At the r2SCAN+rVV10 level, Tl₃Sc₃ZrTe₈ (R3̄m) shows a ⟨q_Bader⟩(Tl) of 0.51 e, a ⟨q_Bader⟩(Sc) of 1.68 e, a ⟨q_Bader⟩(Zr) of 1.84 e and a ⟨q_Bader⟩(Te) of -1.05 e.

At the r2SCAN level, MgAg₂Ga₃ (Cmmm) shows a ⟨q_Bader⟩(Mg) of 1.58 e, a ⟨q_Bader⟩(Ag) of -0.51 e and a ⟨q_Bader⟩(Ga) of -0.19 e.

According to r2SCAN+rVV10, C₂₄H₂₂Cu₂I₂N₄ (P1̄) has a ⟨q_Bader⟩(N) of -1.32 e, a ⟨q_Bader⟩(H) of 0.06 e, a ⟨q_Bader⟩(Cu) of 0.44 e, a ⟨q_Bader⟩(C) of 0.16 e and a ⟨q_Bader⟩(I) of -0.46 e.

According to r2SCAN, BaCuAgGe2 (I-4m2) has a ⟨q_Bader⟩(Ba) of 1.25 e, a ⟨q_Bader⟩(Cu) of -0.07 e, a ⟨q_Bader⟩(Ag) of -0.28 e and a ⟨q_Bader⟩(Ge) of -0.45 e.

At the r2SCAN level, AgIn₃Sn₂S₈ (R3m) shows a ⟨q_Bader⟩(Ag) of 0.47 e, a ⟨q_Bader⟩(In) of 1.44 e, a ⟨q_Bader⟩(Sn) of 1.38 e and a ⟨q_Bader⟩(S) of -0.95 e.

According to r2SCAN, ZrTiCuZn (Pma2) has a ⟨q_Bader⟩(Zr) of 1.16 e, a ⟨q_Bader⟩(Ti) of 1.17 e, a ⟨q_Bader⟩(Cu) of -1.26 e and a ⟨q_Bader⟩(Zn) of -1.07 e.

According to r2SCAN, WFeB3 (Cmcm) has a ⟨q_Bader⟩(W) of 1.17 e, a ⟨q_Bader⟩(Fe) of 0.50 e and a ⟨q_Bader⟩(B) of -0.56 e.

According to r2SCAN+rVV10, YAgP₂Se₆ (P3̄1c) has a ⟨q_Bader⟩(Ag) of 0.35 e, a ⟨q_Bader⟩(Y) of 1.95 e, a ⟨q_Bader⟩(P) of 0.44 e and a ⟨q_Bader⟩(Se) of -0.53 e.

According to r2SCAN, Rb₂Al₂O(AsO₄)₂ (P1̄) has a ⟨q_Bader⟩(Rb) of 0.90 e, a ⟨q_Bader⟩(Al) of 2.58 e, a ⟨q_Bader⟩(As) of 2.85 e and a ⟨q_Bader⟩(O) of -1.41 e.

According to r2SCAN, ScMgTi (P4/nmm) has a ⟨q_Bader⟩(Sc) of 0.95 e, a ⟨q_Bader⟩(Mg) of -0.28 e and a ⟨q_Bader⟩(Ti) of -0.67 e.

According to r2SCAN, FeIr₃ (P6₃/mmc) has a ⟨q_Bader⟩(Fe) of 0.88 e and a ⟨q_Bader⟩(Ir) of -0.29 e.

At the r2SCAN level, La₅O₄(TeO₃)₂I₃ (C2/m) shows a ⟨q_Bader⟩(La) of 2.15 e, a ⟨q_Bader⟩(Te) of 2.28 e, a ⟨q_Bader⟩(I) of -0.68 e and a ⟨q_Bader⟩(O) of -1.33 e.

At the r2SCAN level, CaIrCuGe₂ (I4̄m2) shows a ⟨q_Bader⟩(Ca) of 1.42 e, a ⟨q_Bader⟩(Ir) of -1.06 e, a ⟨q_Bader⟩(Cu) of 0.00 e and a ⟨q_Bader⟩(Ge) of -0.18 e.

According to r2SCAN, BaScMgSn2 (I-4m2) has a ⟨q_Bader⟩(Ba) of 1.25 e, a ⟨q_Bader⟩(Sc) of 1.40 e, a ⟨q_Bader⟩(Mg) of 1.42 e and a ⟨q_Bader⟩(Sn) of -2.03 e.

According to r2SCAN+rVV10, La3YBi2 (P-4m2) has a ⟨q_Bader⟩(La) of 1.00 e, a ⟨q_Bader⟩(Y) of 0.62 e and a ⟨q_Bader⟩(Bi) of -1.82 e.

According to r2SCAN+rVV10, Li2YBiTe4 (P2/m) has a ⟨q_Bader⟩(Li) of 0.90 e, a ⟨q_Bader⟩(Y) of 1.87 e, a ⟨q_Bader⟩(Bi) of 0.89 e and a ⟨q_Bader⟩(Te) of -1.14 e.

According to r2SCAN+rVV10, C₈H₇Cl₂N₃S (P1̄) has a ⟨q_Bader⟩(C) of 0.22 e, a ⟨q_Bader⟩(H) of 0.26 e, a ⟨q_Bader⟩(N) of -0.98 e, a ⟨q_Bader⟩(S) of -0.10 e and a ⟨q_Bader⟩(Cl) of -0.25 e.

At the r2SCAN level, SrGa2Si2O8 (C2/c) shows a ⟨q_Bader⟩(Sr) of 1.71 e, a ⟨q_Bader⟩(Ga) of 2.01 e, a ⟨q_Bader⟩(Si) of 3.32 e and a ⟨q_Bader⟩(O) of -1.55 e.

At the r2SCAN+U level, KEuMnO₃ (Cmcm) shows a ⟨q_Bader⟩(K) of 0.85 e, a ⟨q_Bader⟩(Eu) of 1.92 e, a ⟨q_Bader⟩(Mn) of 1.37 e and a ⟨q_Bader⟩(O) of -1.38 e.

According to r2SCAN+rVV10, wurtz-stannite Ag₂CdSnS₄ has a ⟨q_Bader⟩(Ag) of 0.43 e, a ⟨q_Bader⟩(Cd) of 0.95 e, a ⟨q_Bader⟩(Sn) of 1.59 e and a ⟨q_Bader⟩(S) of -0.85 e.

At the r2SCAN+rVV10 level, Ca₅As₄ (Cmce) shows a ⟨q_Bader⟩(Ca) of 1.40 e and a ⟨q_Bader⟩(As) of -1.74 e.

According to r2SCAN, La₃Pd₃Ge₈ (C2/m) has a ⟨q_Bader⟩(La) of 1.54 e, a ⟨q_Bader⟩(Pd) of -0.69 e and a ⟨q_Bader⟩(Ge) of -0.32 e.

At the r2SCAN level, cubic perovskite cesium cadmium fluoride shows a ⟨q_Bader⟩(Cs) of 0.92 e, a ⟨q_Bader⟩(Cd) of 1.50 e and a ⟨q_Bader⟩(F) of -0.80 e.

According to r2SCAN+rVV10, C₁₂H₁₀CuN₂O₆ (Cc) has a ⟨q_Bader⟩(N) of -1.27 e, a ⟨q_Bader⟩(H) of 0.24 e, a ⟨q_Bader⟩(Cu) of 1.20 e, a ⟨q_Bader⟩(C) of 0.52 e and a ⟨q_Bader⟩(O) of -1.22 e.

According to r2SCAN, YCu₄P₃ (P4/nmm) has a ⟨q_Bader⟩(Y) of 1.76 e, a ⟨q_Bader⟩(Cu) of 0.20 e and a ⟨q_Bader⟩(P) of -0.86 e.

At the r2SCAN level, Mn₂Rh₃Zn (Cmmm) shows a ⟨q_Bader⟩(Mn) of 0.84 e, a ⟨q_Bader⟩(Rh) of -0.70 e and a ⟨q_Bader⟩(Zn) of 0.41 e.

At the r2SCAN level, Sc₂NiAl (Pmm2) shows a ⟨q_Bader⟩(Sc) of 1.40 e, a ⟨q_Bader⟩(Ni) of -1.66 e and a ⟨q_Bader⟩(Al) of -1.14 e.

At the r2SCAN level, Ni2Pd5Au2 (P-1) shows a ⟨q_Bader⟩(Ni) of 0.41 e, a ⟨q_Bader⟩(Pd) of -0.08 e and a ⟨q_Bader⟩(Au) of -0.19 e.

At the r2SCAN level, Hg2Tl6Sb (P-62m) shows a ⟨q_Bader⟩(Hg) of -0.31 e, a ⟨q_Bader⟩(Tl) of 0.18 e and a ⟨q_Bader⟩(Sb) of -0.48 e.

At the r2SCAN level, Zr6CrTe2 (P-62m) shows a ⟨q_Bader⟩(Zr) of 0.84 e, a ⟨q_Bader⟩(Cr) of -1.64 e and a ⟨q_Bader⟩(Te) of -1.70 e.

According to r2SCAN, Bi₆Ti₃WO₁₈ (P1) has a ⟨q_Bader⟩(Bi) of 2.00 e, a ⟨q_Bader⟩(Ti) of 2.31 e, a ⟨q_Bader⟩(W) of 3.12 e and a ⟨q_Bader⟩(O) of -1.22 e.

At the r2SCAN level, La₂CoZnIn (P4/mmm) shows a ⟨q_Bader⟩(La) of 1.15 e, a ⟨q_Bader⟩(Co) of -0.98 e, a ⟨q_Bader⟩(Zn) of -0.26 e and a ⟨q_Bader⟩(In) of -1.06 e.